one neon atom on suspended monolayer 1H-MoSe2 with a single top-side selenium vacancy; transition-state theory on rev-vdW-DF2 on r²SCAN+rVV10 geometries (remark: not checked against measurements; bonds of the sheet break open; new bonds form within the sheet; rough, by a factor of ten or more; no tunnelling); log10(k/s⁻¹) for crossing the permeation barrier, per pore, from the gas at 1 bar and 25 °C: -100.6; log10(k/s⁻¹) for crossing the permeation barrier, per pore, from the gas at 1 bar and 400 °C: -41.0
single F atom on free-standing monolayer 1H-WSe2 with two Se vacancies, one per face, as close together as possible; transition-state theory on r²SCAN+rVV10 (remark: not checked against measurements; bonds of the sheet break open; only between two bound sites, not for getting free; leaving the opening costs more; rough, by a factor of ten or more; no tunnelling); decadic logarithm of the rate coefficient in s⁻¹ for surmounting the through-sheet barrier from the landing site at 25 °C: -23.3; base-10 logarithm of the rate prefactor in s⁻¹ for passing through the sheet from the landing position, T = 25 °C: 12.9; decadic logarithm of the rate coefficient in s⁻¹ for surmounting the through-sheet barrier from the landing site at 400 °C: -3.1; base-10 logarithm of the rate prefactor in s⁻¹ for passing through the sheet from the landing position, T = 400 °C: 12.9
one Br atom on free-standing graphene with a four-atom hole (one C and its three neighbours); transition-state theory on HSE06-D3(BJ) on r²SCAN+rVV10 geometries (remark: not checked against measurements; bonds of the sheet break open; rough, by a factor of ten or more; no tunnelling); decadic logarithm of the rate coefficient in s⁻¹ for surmounting the through-sheet barrier from the landing site at 25 °C: -0.6; decadic logarithm of the rate coefficient in s⁻¹ for surmounting the through-sheet barrier from the landing site at 400 °C: 6.2